Calculations on Li on Hf's site in monoclinic HfO2 (P21/c) (charge -3, no free-carrier scattering, averaged over directions) with r2SCAN + T-matrix and Boltzmann transport (remark: this method missed its lab check on dopants that give free carriers; the defect's scattering is probably a little low; the host's anharmonic force constants fit less well than usual; rough, as an atom is too loosely held to be harmonic) yield a threshold defect concentration (lowering the lattice thermal conductivity at 300 K by 10%) of 2.4e+19 cm⁻³ and a threshold defect concentration (lowering the lattice thermal conductivity at 300 K by 50%) of 3.3e+20 cm⁻³.
With optB86b-vdW, we obtain for the H-WSTe/WSe<sub>2</sub> van der Waals bilayer (AbA BaB, upper layer ordered Te-W-S from the interface) (stacking written from the bottom layer up, anion sites capitalized, lattice mismatch fully accommodated by strain) (remark: not checked against measurements; sensitive to the choice of valence shells) an interlayer spacing between the facing atomic planes of 3.325 Å.
Calculations on gaseous In(iPr)2⁺ (cation of: diisopropylindium) with ωB97M-V//ωB97X-D3(BJ) yield a ground-state spin multiplicity of 1.
With CCSD(T)//ωB97X-D3(BJ), we obtain for the process RhHCl(g) + e⁻ → RhH(g) + Cl⁺(g) + 2e⁻ (remark: not checked against measurements) a thermochemical threshold energy at 0 K of 16.09 eV.
Calculations on Me3Al on the unpassivated Cu<sub>2</sub>O(111) surface (coverage 0.81 × 10¹⁴ cm⁻², molecular state) with r2SCAN+rVV10 (remark: at best metastable, as a reacted form is lower in r2SCAN+rVV10) yield a shortest bond from adsorbate Al to surface Cu of 2.66 Å, a shortest bond from adsorbate C to surface Cu of 1.94 Å, a shortest bond from adsorbate Al to surface O of 1.86 Å, a largest change in Al-C bond length on adsorption of 0.308 Å and a largest change in C-H bond length on adsorption of 0.010 Å.
With LAK on r2SCAN geometries, we obtain for an O atom (neighbours In at 2.16 Å (which has 5 O), In at 2.16 Å (5 O), In at 2.23 Å (5 O), In at 2.28 Å (5 O); 2.29 Å from the defect) at an O vacancy (charge +2; the missing O was bonded to 4 In; nearest metals In at 2.2 Å, In at 2.4 Å, In at 2.4 Å, In at 2.7 Å and In at 4.0 Å) in amorphous In<sub>2</sub>O<sub>3</sub> (a-In<sub>2</sub>O<sub>3</sub>) (remark: such values missed their lab check; a learned potential made the glass) a quadrupole coupling C_Q of ¹⁷O of 1.40 MHz and a field-gradient asymmetry η of 0.30.
With PBEsol ΔSCF on HSE06 geometries, we obtain for an O atom (bonded to 2 Si at 1.64 to 1.65 Å with an angle of 141°; 0.1 Å into the Si from the interface) in a stack of HfSiO4 on Si(001) (remark: atoms' shifts narrowly missed their lab check; one small model of the interface; includes this model's interface dipole) a core-level O 1s binding-energy shift (relative to the mean line inside the amorphous HfSiO4) of -0.40 eV, an initial-state part of the O 1s shift (relative to the mean line inside the amorphous HfSiO4) of 0.17 eV and a final-state (screening) part of the O 1s shift (relative to the mean line inside the amorphous HfSiO4) of -0.57 eV.
With r²SCAN, we obtain for ZrO<sub>2</sub> in the tetragonal P42/nmc phase with 12.5% aluminum and 6.25% molybdenum substitution on the cation sublattice (no applied stress, one SQS realization with cell contents Zr<sub>26</sub>Al<sub>4</sub>Mo<sub>2</sub>O<sub>64</sub>) (remark: the same calculation in r2SCAN+rVV10 missed its lab check; the tetragonal cell is distorted, and is tetragonal only on average) a mean static permittivity (at fixed strain) of 30.7, a lowest principal static permittivity (at fixed strain) of 19.3, a middle principal static permittivity (at fixed strain) of 31.8 and a highest principal static permittivity (at fixed strain) of 40.9.
With optB88-vdW//rev-vdW-DF2, we obtain for the reaction Cu(dmap)2* → Cu(CH3N(CH3)CH2CH(CH2)O)(dmap)* + H* on Al-terminated θ-CuAl2(001) precovered with 5.5 CH3 per nm² (1.83 nm² cell, dmap: 1-dimethylamino-2-propoxide) (remark: the same calculation in rev-vdW-DF2 missed its lab check on clean surfaces' barriers; the surface itself rearranges; the layer rearranges into a higher form than its reference, and a lower one may exist; it binds differently on the clean surface) an energy of the transition state less that on the clean surface, both relative to the gas of 0.90 eV.
Calculations on the reaction O-H* + Ru(tmm)(CO)3 → O-Ru(CO)3(tmm·H)* (Ru(tmm)(CO)3 = tricarbonyl(trimethylenemethane)ruthenium) at a full inhibitor layer of (3-aminopropyl)triethoxysilane (bound by APTES + H* → SiC7H18NO2* + C2H6O; 1.4 per nm²) on amorphous SiO2 with 4.1 OH per nm² (1.45 nm² cell) with rev-vdW-DF2//r2SCAN+rVV10 (remark: not checked against measurements; one patch of a glass that a learned potential made; the slab has a lower form) yield a reaction energy (from the separated reactants to the adsorbed products) of 0.53 eV.
Calculations on the gas-phase dissociative electron attachment e⁻ + LaH(vinyl)2 → LaH(vinyl) + C2H3⁻ with CCSD(T)//ωB97X-D3(BJ) (remark: not checked against measurements) yield a thermochemical threshold energy at 0 K of 2.70 eV.
With HSE06 on r2SCAN+rVV10 geometries, we obtain for monoclinic (P21/c) Hf0.5Zr0.5O2 with Al on 6.25% of the cation sites and compensating vacancies on 1.56% of the O sites (clamped to the polar phase's (111) plane at +1% biaxial strain, in its own lowest orientation, one quasi-random Hf15Zr15Al2O63 cell) (remark: not checked against measurements; the monoclinic phase is strongly distorted) an energy relative to the polar Pca21 film of 20.1 meV per formula unit.